We ran DFT (PBEsol) on CaFePN (P4/nmm) (remark: without LO-TO splitting) and found that its highest phonon wavenumber at q = 0 (without LO–TO splitting) is 956 1/cm.